gas-phase reaction MgHCl → MgCl + H / PBE0-D3(BJ) / Mg-H distance to the leaving ligand in the reactant 1.685 Å / total Wiberg-Mayer bond order to the leaving ligand 0.62 / relaxed force constant of the bond that breaks 159 N/m / Bader charge on the leaving ligand in the reactant -0.74 e / electronic dissociation energy to unrelaxed fragments 281 kJ/mol